4H-SiC (P63mc, No. 186), pair made of a vanadium-for-silicon substitution and the carbon vacancy, 4H polytype, charge -2, spin 1/2, on the hexagonal site of C and the quasi-cubic site of Si, about Cs symmetry, nucleus: V with 3 C at 2.12 to 2.26 Å and 3 Si at 2.49 to 2.59 Å, part of the defect and with the most spin by HSE06 (remark: not checked against measurements) → quadrupole coupling constant e²qQ/h for ⁵¹V 6.68 MHz, EFG asymmetry parameter η 0.67